θ-Al2O3 (space group C2/m), Hf on Al's site next to a vacancy of O, in its lowest form at each charge by HSE (remark: not checked against measurements) → formation energy change ΔE_form at the VBM for defect charge +1 and a -1.5% hydrostatic change in cell volume 139 meV, formation energy change ΔE_form at the VBM for defect charge +1 and a +1.5% hydrostatic change in cell volume -142 meV, E_form(ε_biax = -2%) − E_form(ε_biax = 0), (001) plane, q = +1, EF = EV 251 meV, E_form(ε_biax = +2%) − E_form(ε_biax = 0), (001) plane, q = +1, EF = EV -298 meV, change in defect formation energy at -1% strain under uniaxial stress along [100], charge state +1, Fermi level at the VBM 35 meV, change in defect formation energy at +1% strain under uniaxial stress along [100], charge state +1, Fermi level at the VBM -37 meV
monoclinic HfO2 (space group P21/c), Ta on Hf's site next to Zr on Hf's site, charge 0, spin 1/2, about C1 symmetry, nucleus: Hf with 7 O at 2.04 to 2.26 Å, 3.29 Å from the atom with the most spin by DD-PBE0 on HSE06 geometries (remark: hardly checked against measurements for such a metal; the isotropic part lacks core polarization) → isotropic hyperfine coupling constant of ¹⁷⁷Hf 7.33 MHz, ¹⁷⁷Hf dipolar HFC A_dip (A∥ = A_iso + 2A_dip) 0.27 MHz